First-principles data

The aluminum interstitial (Al_i) in β-gallium oxide (C2/m, monoclinic) (charge +3) was studied in DFT (r2SCAN), where its interatomic distance r between Al and its 5th–6th closest O atoms equals 2.15 Å, its k_stretch(Al–O) for the 5th–6th nearest O equals -2.1 eV/Å², its shortest Al–Ga interatomic distance equals 2.50 Å and its bond-stretching force constant k between Al and its nearest Ga neighbor equals 8.0 eV/Å².